DFT results

amorphous Al2O3 film surface with an areal OH density of 7.2/nm², tricarbonyl(trimethylenemethane)ruthenium adsorbed on a full inhibitor layer of acetylacetone (enol) (bound by Hacac + OH* → C5H7O2* + H2O; 3.6 per nm²), less one molecule per cell,, cell footprint 1.11 nm², gas pressure set to 10 Pa
functional: transition-state theory on optB88-vdW//r2SCAN+rVV10
remark: not checked against measurements; one patch of a glass that a learned potential made; the slab has a lower form; with estimated vibrations
log10 of the equilibrium fractional coverage by the intact molecule at 250 °C, ignoring reactions: -8.6

AlN(0001), with NH2 on three in four of the top Al atoms and NH3 on the rest, carrying the product of Mo(CO)6 → Mo(CO)5* + CO, H2 adsorbed, 1.00 nm² cell, gas at 10 Pa
functional: transition-state theory on ωB97M-V//r2SCAN+rVV10
remark: not checked against measurements; the polar slab has an unscreened field
log10 of the equilibrium fractional coverage by the intact molecule at 250 °C, ignoring reactions: -6.6

clean TiN(100) surface, H2 adsorbed on a full inhibitor layer of 3-hexyne (bound by hexyne → C6H9* + ½ H2; 2.8 per nm²), cell footprint 1.78 nm², gas pressure set to 10 Pa
functional: transition-state theory on r2SCAN+rVV10
remark: this method missed its lab check on layers' densities and losses
log10 of the equilibrium fractional coverage by the intact molecule at 250 °C, ignoring reactions: -8.5

amorphous Ta2O5 film surface with an areal OH density of 4.7/nm², MoCl5 adsorbed on a full inhibitor layer of bis(dimethylamino)dimethylsilane (bound by SiMe2(NMe2)2 + H* → SiC4H12N* + C2H7N; 3.1 per nm²), less one molecule per cell,, cell footprint 1.27 nm², gas pressure set to 10 Pa
functional: transition-state theory on rev-vdW-DF2//r2SCAN+rVV10
remark: not checked against measurements; one patch of a glass that a learned potential made; the adsorbed precursor is ionized, so this holds only at about one per cell; the slab has a lower form; with estimated vibrations
log10 of the equilibrium fractional coverage by the intact molecule at 400 °C, ignoring reactions: -7.2

amorphous Si3N4 with surface densities of 4.3 NH2 and 4.3 NH per nm², WCl5 adsorbed on a full inhibitor layer of acetylacetone (enol) (bound by Hacac + NH2* → C5H7O2* + NH3; 3.4 per nm²), less one molecule per cell,, cell footprint 1.16 nm², gas pressure set to 10 Pa
functional: transition-state theory on rev-vdW-DF2//r2SCAN+rVV10
remark: not checked against measurements; one patch of a glass that a learned potential made; the slab has a lower form; with estimated vibrations
log10 of the equilibrium fractional coverage by the intact molecule at 400 °C, ignoring reactions: -2.8

clean tungsten (110) surface, TaCl5 adsorbed on a full inhibitor layer of aniline (bound by aniline → C6H6N* + ½ H2; 2.0 per nm²), less one molecule per cell,, cell footprint 1.48 nm², gas pressure set to 10 Pa
functional: transition-state theory on rev-vdW-DF2//r2SCAN+rVV10
remark: not checked against measurements; with estimated vibrations
log10 of the equilibrium fractional coverage by the intact molecule at 400 °C, ignoring reactions: 0.0

amorphous HfO2 film surface with an areal OH density of 6.7/nm², 1-hexene adsorbed, cell footprint 1.19 nm², gas pressure set to 10 Pa
functional: transition-state theory on HSE06-D3(BJ)//r2SCAN+rVV10
remark: not checked against measurements; one patch of a glass that a learned potential made
log10 of the equilibrium fractional coverage by the intact molecule at 250 °C, ignoring reactions: -3.6

amorphous SiO2 film surface with an areal OH density of 4.1/nm², (diisopropylamino)silane adsorbed, cell footprint 1.45 nm², gas pressure set to 10 Pa
functional: transition-state theory on r2SCAN+rVV10
remark: not checked against measurements; one patch of a glass that a learned potential made; the reference surface relaxed to a lower form; the slab has a lower form
log10 of the equilibrium fractional coverage by the intact molecule at 250 °C, ignoring reactions: -5.4

clean ruthenium (0001) surface, bis(ethylcyclopentadienyl)ruthenium adsorbed on a full inhibitor layer of (dimethylamino)trimethylsilane (bound by SiMe3(NMe2) → SiC5H14N* + ½ H2; 1.9 per nm²), less one molecule per cell,, cell footprint 1.57 nm², gas pressure set to 10 Pa
functional: transition-state theory on r2SCAN+rVV10
remark: not checked against measurements; with estimated vibrations
log10 of the equilibrium fractional coverage by the intact molecule at 250 °C, ignoring reactions: -2.7

Cu2O(100) with 5.6 bridging OH per nm² (a model of copper's native oxide), tetrakis(dimethylamido)hafnium adsorbed on a full inhibitor layer of ethanol (bound by EtOH + OH* → C2H5O* + H2O; 5.6 per nm²), 1.43 nm² cell, gas at 10 Pa
functional: transition-state theory on r2SCAN+rVV10
remark: not checked against measurements; with estimated vibrations
log10 of the equilibrium fractional coverage by the intact molecule at 250 °C, ignoring reactions: -10.4

clean molybdenum (110) surface, HfCl4 adsorbed on a full inhibitor layer of acetylacetone (enol) (bound by Hacac → C5H7O2* + ½ H2; 3.3 per nm²), less one molecule per cell,, cell footprint 1.54 nm², gas pressure set to 10 Pa
functional: transition-state theory on r2SCAN+rVV10
remark: not checked against measurements; with estimated vibrations
log10 of the equilibrium fractional coverage by the intact molecule at 250 °C, ignoring reactions: -0.1

clean copper (111) surface, pivalic acid adsorbed, cell footprint 0.88 nm², gas pressure set to 10 Pa
functional: transition-state theory on optB88-vdW//r2SCAN+rVV10
remark: not checked against measurements
log10 of the equilibrium fractional coverage by the intact molecule at 250 °C, ignoring reactions: -6.5